Calculations on the reaction O-Ru(C5H5)* + H2O → O-Ru(OH)* + CpH (co-reactant's ligand exchange; following O-H* + RuCp2 → O-Ru(C5H5)* + CpH; the grafted Ru is bonded to one O and one OH of the surface) on hydroxylated α-cristobalite SiO2(101) with 4.9 single silanols per nm² (1.63 nm² cell) with rev-vdW-DF2//r2SCAN+rVV10 (remark: r2SCAN+rVV10 missed its lab check on barriers; a lower path may exist; a spin crossing wasn't calculated; the product has a lower form) yield a reverse barrier relative to an intermediate state of 0.46 eV. With rev-vdW-DF2//r2SCAN+rVV10, we obtain for the reaction GeH3* + H* → GeH2* + H2(g) (elimination from an adsorbed fragment; the group's H leaves with the other site's H) at two bonded surface atoms (Ge-GeH3 and Ge-H) on H-covered Ge(110) surface, apart from the reacting sites (1.36 nm² cell) (remark: not checked against measurements; other bonds change too) a reverse barrier from the adsorbed products of 0.54 eV.